Simulation summary

crystal; symmetry; case; functional; result
Sr2FeSnO6; I4/m; double counting: following, kelvin: 600; PBEsol+DMFT at 600 K; magnetic-ion contribution to the states at the poorer edge of that gap 40 %
Rh3Te2; Cmcm; -; r²SCAN; "ρ 10.39 g/cm3; E_hull (compound itself excluded from the hull) 36 meV atom⁻¹; crystal binding energy relative to isolated atoms 4.45 eV per atom; DOS at the Fermi level 0.62 per eV per atom"